Calculated properties

2×1-reconstructed Si(100) slab with both atoms of every dimer singly Cl-terminated
functional: PBEsol ΔSCF on r²SCAN+rVV10 geometries
Si 2p3/2 binding energy (interior line, about 6 Å deep, referenced to the vacuum level, calibrated to one measured line): 105.01 eV